According to HSE06 ΔSCF on r²SCAN+rVV10 geometries, an N atom (in C4H14N3Zr; bonded to 2 C and Zr; one of 2 alike) of the adsorbed product of the step O-Zr(NMe2)3* + NH3 → O-Zr(NH2)(NMe2)2* + HNMe2 (earlier: Zr(NMe2)4 binds at O-H and loses NMe2 as HNMe2) on (101) surface of α-cristobalite SiO2 with a single-silanol density of 4.9 nm⁻² (θ = 0.61 nm⁻²) (remark: its lab check passed, but had no case like this; the product may have lower forms) has a BE(N 1s) relative to E_vac of the surface prior to adsorption (single-line experimental calibration) of 403.04 eV.
According to transition-state theory on ωB97M-V//r²SCAN+rVV10, the reaction N-H* + Hf(NMe2)4 → N-Hf(NMe2)3* + HNMe2 (Hf(NMe2)4 = tetrakis(dimethylamido)hafnium) at a full inhibitor layer of butylamine (bound by BuNH2 → C4H11N*; 1.7 per nm²) on amorphous Si3N4, surface groups: 4.3 NH2/nm² + 4.3 NH/nm² (1.16 nm² supercell, gas pressure 10 Pa) (remark: not checked against measurements; its edge-sharing tetrahedra may be unusually reactive; one patch of a glass that a learned potential made; the reference layer relaxed to a lower form; the slab has a lower form; with estimated vibrations) has an activation energy of the reaction from the adsorbed state, from the local Arrhenius slope at 250 °C of 0.49 eV, a lg(k/s⁻¹) for the reaction starting from the adsorbed state, 250 °C of 8.4, a log10 of the rate constant of the reverse reaction in s⁻¹ at 250 °C of 5.6 and a log10 of the reactive sticking probability at 250 °C of -2.1.
At the HSE06 on r²SCAN geometries level, the O knock-on in Al2O3 (α-Al2O3 structure type, 4 coordinating Al atoms, supercell of 190 atoms at 0 K, initial momentum approx. 3° off one of its bonds in the direction of that neighbour, 3° from the vector to a coordinating atom, polar angle 120° from c, Al atom 1.9 Å ahead lying 0.1 Å off the recoil line, individual trajectory with initial kinetic energy 42.8 eV) (remark: not checked against measurements) shows a trajectory's peak potential energy above that of the defect-free crystal of 31.59 eV.
At the r²SCAN-D4//ωB97X-D3(BJ) level, the gas-phase dissociation TiCp(OMe)2 → TiCp(OMe) + OCH3 (remark: not checked against measurements) shows a bond dissociation energy at 0 K of 4.38 eV.
According to B2GP-PLYP-D3(BJ)//ωB97X-D3(BJ), the gas-phase dissociative electron attachment e⁻ + Bi(NMe2)3 → Bi(NMe2)2 + NMe2⁻ (remark: not checked against measurements) has a minimum energy thermochemically required for the reaction at 0 K of 1.52 eV.
At the HSE06 at r²SCAN's lattice level, the hydrogen-vacancy pair (H_i–V_Mg) in rock-salt MgO (C_4v configuration, q = -1) shows a H–O bond length at the defect of 0.978 Å and a d(H···O) from the defect H to the closest acceptor it faces of 2.442 Å.
At the HSE06 level, vacancy-compensated Bi-doped Pca2₁ ZrO2, Bi on 12.5% of cation sites and vacancies on 3.12% of O sites (fully relaxed, one Zr28Bi4O62 special quasirandom structure (SQS), single-domain, x_1 along the long axis and x_3 along P, with P referenced to fluorite) (remark: not checked against measurements) shows an e33 of -1.54 C/m2, an e31 of -2.17 C/m2, an e32 of -1.83 C/m2, an e15 of -0.46 C/m2 and an e24 of 0.56 C/m2.
At the r²SCAN+rVV10 on rescaled rev-vdW-DF2 geometries level, H out-diffusion at Si-terminated PtSi(011) (axes b < a < c, 1.3 H atoms/nm², from its most stable site up to 2.37 Å deep to that on the surface) (remark: not checked against measurements; a host atom moved far off its site) shows an overall energy barrier without zero-point correction of 0.59 eV.
At the HISS level, chlorine interstitial (Cl_i) in a-In-Ga-Zn-O with In:Ga:Zn = 1:3:6 (vs. ½Cl2, Fermi level set to the CB edge, relaxed site structure for q = -1: twofold-coordinated chloride, r(Cl–Zn) = 2.37 Å and 2.38 Å) (remark: a learned potential made the glass; not checked against measurements; one site in one model) shows a charged-state formation energy (q = -1) of -1.81 eV.
According to ωB97M-V//ωB97X-D3(BJ), the gas-phase dissociation TaCl(OMe)⁺ → TaCl + OCH3⁺ (rearranged) (remark: not checked against measurements; a ground state's spin is unsure) has a fragmentation energy at 0 K of 5.22 eV.
According to transition-state theory with Eckart tunneling on r²SCAN-D4//ωB97X-D3(BJ), the homogeneous gas-phase protolytic reaction between AlH(CH3)2 and CH3OH producing AlH(CH3O)(CH3) and CH4 (remark: the same calculation in ωB97M-V missed its lab check on rates; overstated, as the saddle lies below the reactants) has a base-10 logarithm of the limiting high-pressure rate constant k∞ in cm³ molecule⁻¹ s⁻¹ at 100 °C of -9.7, a base-10 logarithm of the limiting high-pressure rate constant k∞ in cm³ molecule⁻¹ s⁻¹ at 200 °C of -10.4, a base-10 logarithm of the limiting high-pressure rate constant k∞ in cm³ molecule⁻¹ s⁻¹ at 300 °C of -11.0 and a base-10 logarithm of the limiting high-pressure rate constant k∞ in cm³ molecule⁻¹ s⁻¹ at 400 °C of -11.4.
At the r2SCAN level, polar o-HfO2 with 6.25% of the cations replaced by Ti (cell and ions relaxed to zero stress, single Hf30Ti2O64 SQS cell) shows a mean static relative permittivity at constant strain of 24.1, a static relative permittivity εr along the long axis a at constant strain of 20.9, an εb at fixed strain (static) of 26.4 and an εc at fixed strain (static, polar axis) of 24.9.
According to ωB97M-V//r²SCAN+rVV10, the ligand transfer F* + Si(CH3)4 → CH3* + SiF(CH3)3, which hands CH3 to the added Hf atom (originally bonded to 6 F) on HfF4(100) + 1 HfF4 unit (1.52 nm² surface cell) (remark: r2SCAN+rVV10 missed its lab check on barriers) has a forward activation barrier starting from the adsorbed reactant of 1.43 eV, an energy of the TS referenced to the separated reactants of 1.00 eV, an energy barrier of the back reaction from the adsorbed products of 1.32 eV and an effective barrier including desorption, defined as the largest rise from any state to a later state of 1.43 eV.
At the B2GP-PLYP-D3(BJ)//ωB97X-D3(BJ) level, the gas-phase dissociative electron attachment e⁻ + Ir(acac)(chd) → Ir(acac)⁻ + chd (acac: acetylacetonato, chd: 1,3-cyclohexadiene) (remark: not checked against measurements; a ground state's spin is unsure) shows a minimum energy thermochemically required for the reaction at 0 K of 3.98 eV.
According to RPBE//rev-vdW-DF2, Hf(CH3)Cp adsorbed on Hf/N-terminated HfN(100) (remark: the same calculation in rev-vdW-DF2 missed its lab check; the program warned about an electronic state) has a formation energy relative to Hf(s), CH4(g) and H2(g) of 6.30 eV.
According to optB88-vdW//r²SCAN+rVV10, the reaction HfCl4 → HfCl3* + Cl* at a full inhibitor layer of trimethoxy(propyl)silane (bound by Si(nPr)(OMe)3 → SiC5H13O2* + CH2O* + ½ H2; 2.0 per nm²) on bare W(110) (1.48 nm² cell) (remark: not checked against measurements; a lower path may exist; the inhibitors move aside, over an unknown barrier; the top may be a constrained point on the way into the layer) has a transition-state energy referenced to the reactants at infinite separation of -0.53 eV and a change in transition-state energy on inhibition, inhibited minus uninhibited, most favourable site on each surface of 1.92 eV.
When Pt2Si (I4/mmm) is measured, the formation enthalpy is -213 kJ/mol (298 K). At the optB88-vdW//rev-vdW-DF2 level, tetragonal Pt2Si shows an enthalpy of formation of -0.6 eV atom⁻¹.
According to r²SCAN with spin–orbit coupling + a Boltzmann size-effect model, monoclinic Al8Mo3 (C2/m) (single-crystalline, specularity parameter p = 0, average over crystal orientations) (remark: not checked against measurements; its bulk resistivity comes from a calculation that missed its lab check; it has a gap in HSE06, so may be no metal) has a thin-film resistivity at 295 K and 5 nm thickness of 786 uOhm cm, a thin-film resistivity at 295 K and 10 nm thickness of 549 uOhm cm, a thin-film resistivity at 295 K and 20 nm thickness of 409 uOhm cm and a thin-film resistivity at 295 K and 50 nm thickness of 309 uOhm cm.
At the r²SCAN+rVV10 level, the reaction SiH3Cl(g) → SiH3* + Cl* (dissociative adsorption; the two halves go to facing atoms of two dimer rows) at whichever two nearby dimer atoms give the lowest path (bare Si and bare Si) on clean Si(001)-2×1 (2.36 nm² cell) (remark: a state with two lone dangling bonds may have a lower, spin-polarized form) shows a bond distance of the new Si-Si bond in the product state of 2.35 Å and a r(Cl-Si), bond formed, in the product geometry of 2.08 Å.
At the HSE06 level, an O vacancy with 2 N in place of 2 O beside it near the interface of amorphous Al2O3 on amorphous InGaZnO4 (1.5 Å into the amorphous InGaZnO4 from interface 1) (remark: one site in one model) shows an integrated spin density in charge state +3 of 1 μ_B and a largest atomic Hirshfeld spin population, on N, charge state +3 of 0.78 μ_B.
According to r2SCAN, the hydrogen-vacancy pair (H_i–V_O) in wurtzite ZnO (charge +1, C3v symmetry, local vibrational mode: the highest of 2, 2-fold degenerate) (remark: the H fills the vacancy) has a Δω_harm (H→D at the defect) of -239.9 cm⁻¹ and a harmonic frequency ratio r = ω(H)/ω(D) for deuterium substitution of the defect's hydrogen of 1.370.
According to r2SCAN, off-center O on the Ni site in cubic NiAl (Pm-3m) has a point-defect relaxation volume from a 216-site supercell calculation of 1.3 Å^3, a minimum interatomic distance between the defect atom and Ni of 1.97 Å, an off-center displacement of the O defect atom of 1.19 Å and a QTAIM charge of the O defect atom of -1.77 e.
According to r²SCAN+rVV10, (Ta, N) co-doped anatase TiO2 (1 Ta_Ti + 1 N_O in 8 f.u.) (most stable configuration found, cell and ions fully relaxed, Cm symmetry) (remark: not checked against measurements) has a Ta effective coordination number of 5.9, a maximum atomic displacement of Ta relative to its ideal position of 0.03 Å, a maximum atomic displacement of O relative to its ideal position of 0.05 Å and a maximum atomic displacement of N relative to its ideal position of 0.03 Å.
According to r²SCAN+rVV10, In-substituted wurtzite GaN (33.3% cation-site substitution) ((0001) layer biaxially strained by -1%, one quasi-random Ga32In16N48 structure, one polar domain) has a clamped-ion piezoelectric coefficient e33 of -0.88 C/m2, an internal-strain part of the piezoelectric stress constant e33 of 1.73 C/m2 and an elastic constant C33 without internal-strain relaxation of 420 GPa.
At the transition-state theory on ωB97M-V//r²SCAN+rVV10 level, the ligand transfer F* + SiHCl(CH3)2 → Cl* + SiHF(CH3)2, which hands Cl to a top Hf atom (originally bonded to 5 F and 1 O) on a-HfO2 with 6.7 F/nm² (1.19 nm² surface cell) (remark: r2SCAN+rVV10 missed its lab check on barriers; a higher saddle may lie on the way; one patch of a glass that a learned potential made; the barrier may be largely the molecule's release from another site; the surface is metastable, as it has a lower form) shows a base-10 logarithm of the forward rate per unoccupied site in s⁻¹, from the gas at 1 Torr, 250 °C of -0.3, a base-10 logarithm of the forward rate per unoccupied site in s⁻¹, from the gas at 1 Torr, 350 °C of -0.1, a lg(k/s⁻¹) at 150 °C, reactant already adsorbed of -0.6, a lg(k/s⁻¹) at 250 °C, reactant already adsorbed of 1.8 and a lg(k/s⁻¹) at 350 °C, reactant already adsorbed of 3.5.
At the LAK on r²SCAN geometries level, a Zn atom (neighbours O at 1.89, 1.90, 1.97 and 2.08 Å; nearest metal Ga at 2.80 Å; 2.67 Å from the defect) at interstitial H (charge 0; as H on metal; nearest metals Zn at 1.9 Å, Zn at 2.5 Å, Ga at 2.5 Å, Zn at 2.7 Å and Ga at 3.0 Å) in a-In–Ga–Zn–O with cation ratio In:Ga:Zn = 1:3:2 (remark: a learned potential made the glass; the structure isn't a minimum in HSE06; the isotropic part lacks core polarization; this form is never the stable one in HSE06) shows a contact hyperfine coupling to the Zn-67 nucleus of -6.5 MHz, a ⁶⁷Zn hyperfine coupling Axx (smallest-magnitude principal value) of -6.0 MHz, an intermediate-magnitude principal value of the ⁶⁷Zn hyperfine tensor of -6.0 MHz and a largest-magnitude ⁶⁷Zn A-tensor principal component of -7.4 MHz.
According to ωB97X-D3(BJ), gaseous AlCl2(dmp)⁺ (doublet, cation of: dichloro(3-dimethylaminopropyl)aluminium) has a Cl–Al–Cl angle of 127 degrees, a smallest angle subtended at aluminum by its chlorine and nitrogen neighbours of 111 degrees and a maximum bond angle θ(Cl-Al-N) of 114 degrees.
At the HSE06 on r²SCAN geometries level, a Zn atom (bonded to 5 O; 2.70 Å from the defect) at interstitial H (charge -1; as a hydroxyl; nearest metals Zn at 2.4 Å, Zn at 2.5 Å, Zn at 2.6 Å, Zn at 2.6 Å and Zn at 2.7 Å) in amorphous In-Zn-O with In:Zn = 1:3 (remark: such values missed their lab check; a learned potential made the glass; it may ionize in a larger cell; metals trap two of the electrons, and in HSE06 such forms are almost never as stable as charge +1) shows an electric quadrupole interaction constant C_Q(⁶⁷Zn) of 13.9 MHz.
At the r²SCAN + Boltzmann transport with electron-phonon scattering level, ScPd (Pm-3m) (remark: this method missed its lab check) shows a phonon contribution to the electrical resistivity at 295 K of 10.2 uOhm cm and an EMFP at 295 K (ρλ product / phonon-limited resistivity) of 7.67 nm.
At the r²SCAN+rVV10 level, O adatom on free-standing monolayer SnO (remark: not checked against measurements) shows a neutral defect formation energy referenced to O2 gas of -1.18 eV, an energy of formation when neutral, tin-rich environment of 1.45 eV and an energy of formation when neutral, oxygen-rich environment of -1.18 eV.
At the r²SCAN with semicore states level, an In atom (bonded to 6 O at 2.15 to 2.27 Å) in amorphous In-Ga-Zn oxide (In:Ga:Zn = 4:1:1) (defect-free, quenched sample 3) (remark: such values missed their lab check, which had only other elements; a learned potential made the glass) shows a nuclear quadrupole interaction constant C_Q(¹¹⁵In) of 185 MHz.
According to HSE06, Cr on In's site in bixbyite In2O3 (Ia-3) (charge +1, spin 1, on the In site with 6 O at a mean 2.19 Å, about C2 symmetry, nucleus: In with 6 O at 2.12 to 2.32 Å, 3.82 Å from the atom with the most spin, mean of 2 alike) (remark: the isotropic part lacks core polarization) has a ¹¹⁵In hyperfine A-tensor eigenvalue with the smallest absolute value of 12.2 MHz, a ¹¹⁵In A-tensor principal component (middle in magnitude) of 12.2 MHz and a largest-magnitude principal component of the indium-115 hyperfine interaction of 14.1 MHz.